Simulation summary

Crystal, Space group, System, Theory, Remark, Result
ordered In0.875Ga0.125Se, Cm, -, rVV10, -, volume 30.0 Å³/atom
Sc3Se2S2, C2/m, -, r2SCAN meta-GGA, -, lattice constant a 12.36 Å; lattice constant b 3.729 Å; lattice constant c 6.581 Å; density 3.963 g/cm³; mean distance to the nearest neighbour 2.635 Å; β of the conventional cell 99.47 °
cesium silver sulfide CsAgS3, C2/c, "(100)-oriented surface, d_slab = 11.2 Å", SCAN+rVV10, doubtful: the gap is so narrow that the bands may be crossed or inverted, computed band gap 0.08 eV
BaSr3Sb2O, I4mm, -, HLE16, -, mean electron mass 0.34 m_e
CaHf2Ir2 intermetallic, I4/mmm, "(100)-oriented surface, d_slab = 8.8 Å", GGA-PBEsol, -, work function 3.55 eV
tantalum molybdenum nitride TaMoN, P4/nmm, "Ni atom occupying a Mo lattice site (NiMo), 1 in every 8 substituted", r2SCAN meta-GGA, -, lattice constant a 3.056 Å; lattice constant c 7.831 Å; change in volume per atom -1.155 %
BiTe2, C2/m, "sheet, 3 layers", HSE06+D3(BJ), -, electron affinity 3.82 eV
Ta5Mn4Fe, P4/mmm, "(101) surface, 8.9 Å film", HISS, -, density of states within about 0.2 eV of the Fermi level 0.328 states/eV per atom; spin polarisation near the Fermi level 4.32 %; largest spin moment on one atom 4.350 μB
Zn2SnGeW2O12, P-3, -, GGA-PBEsol, -, transverse speed of sound in a polycrystal 3.434 km/s; elastic Debye temperature 519.0 K
Zr4C2O, C2/m, -, r2SCAN meta-GGA, -, density of states within about 0.2 eV of the Fermi level 0.339 states/eV per atom
InSiS3, -, sheet, HSE06 hybrid DFT, -, mean distance to the nearest neighbour 2.239 Å; height between the outermost atoms 3.344 Å; lattice constant a 6.212 Å; mean distance from S to its nearest neighbour 2.132 Å
strontium molybdenum tungsten sulfide SrMoWS6, C2, -, PET-OMAD-S (machine-learned potential), -, energy of mixing from SrW2S6 and SrMo2S6 in the C2/m structure -1.213 meV/atom
Sr8PtBi5 intermetallic, I-4, "neutral vacancy on the Sr sublattice (VSr) (9-fold site), 28-atom supercell, elemental reference states", r2SCAN meta-GGA, doubtful: a reported test of magnetic order or of stability may not show what is said of it, defect formation energy 2.71 eV
niobium selenide NbSe4, P4/mcc, "(100)-oriented surface, d_slab = 17.6 Å", GGA-PBEsol, -, mean distance to the nearest neighbour 2.564 Å; distance between the film's outermost nuclei 15.56 Å; shortest distance between two atoms 2.493 Å
CdCoC2O6, R-3, "neutral vacancy on the O sublattice (VO), 40 atoms per supercell", GGA-PBEsol, -, net spin moment of the cell 12 μB; largest spin moment on one atom 2.556 μB
TiPt5P, P4/mmm, "neutral Ti vacancy, 28-atom cell", r2SCAN meta-GGA, -, mean outward shift of the defect site's first shell of neighbours -0.005 Å; largest shift of a host atom 0.017 Å
Pd4Ni4Ge5Si3, Pm, "Al atom occupying a Ni lattice site (AlNi) (next to 5 Ge, 3 Ni, 1 Pd and 1 Si), 1 in every 8 substituted", BEEF-vdW, -, density of states within about 0.4 eV of the Fermi level 0.328 states/eV per atom
Cu2HfSe2S, P21/m, -, GGA-PBEsol, doubtful: the gap is so narrow that the bands may be inverted, hole mass (harmonic mean over directions) 0.335 m_e
magnesium copper oxide MgCu6O8, Fm-3m, "neutral Mg interstitial (Mg_i), 30 atoms per supercell", HISS, -, density of states within about 0.4 eV of the Fermi level 0.289 states/eV per atom
Y3Ag3Ga8 intermetallic, C2/m, -, r2SCAN meta-GGA, -, lattice constant a 13.61 Å; lattice constant b 9.502 Å; lattice constant c 4.283 Å
(010) ordered In0.5Ga0.5As surface, Pmc21, d_slab = 7.2 Å, r2SCAN meta-GGA, -, ionization energy 5.06 eV
UB2O6, C2, "sheet, 2-layer", r2SCAN+D4, -, computed band gap 2.85 eV
CdZnGeO4, Cm, "neutral F at an interstitial site (F_i), 28 atoms per supercell", GGA-PBEsol, -, net spin moment of the cell 1 μB; largest spin moment on one atom 0.129 μB
Fe2Ni5 intermetallic, C2/c, "(110)-oriented surface, d_slab = 8.0 Å", r2SCAN+rVV10, -, net moment 1.40 μB/atom